Computed values

Compound	Case	Theory	Remark	NQCC C_Q for ¹⁷O [MHz]	Quadrupolar asymmetry
amorphous InGaZnO4	O atom (bonded to 1 In and 2 Ga; 3.12 Å from the defect) at an O vacancy holding two H (charge +2; as one H on metal and a hydroxyl; the missing O was bonded to 3 In and 1 Ga; nearest metals In at 2.1 Å, In at 2.2 Å, Ga at 2.3 Å, In at 2.4 Å and Ga at 3.4 Å)	r2SCAN	such values missed their lab check; a learned potential made the glass	3.11	0.64